Simulation summary

tetragonal Ir$_{4}$BaGe$_{6}$(0 0 1) in I-42m, film thickness 13.4 Å by HSE06 → work function 3.93 eV
TaNb3Cr3 in P6mm by r2SCAN → density ρ 9.467 g/cc, nearest-neighbor distance averaged over all atoms 2.592 Å, lattice parameter a 4.876 Å, length of lattice vector c 5.243 Å, mean Ta–neighbor distance (14 nearest neighbors) 2.890 Å, mean Nb–neighbor distance (14 nearest neighbors) 2.955 Å
rhombohedral CuPt$_{3}$(11-20) in R-3m, film thickness 5.4 Å by AM05 → density of states N(E) averaged over approximately E$_{F}$ ± 0.2 eV 1.643 states/eV per atom
M'-type lutetium tantalate, Na$_\text{Lu}$ defect, substitution level 1/4 by HSE06 (remark: doubtful: it includes the strain energy of another functional's geometry) → substitution energy E$_{sub}$ 10.50 eV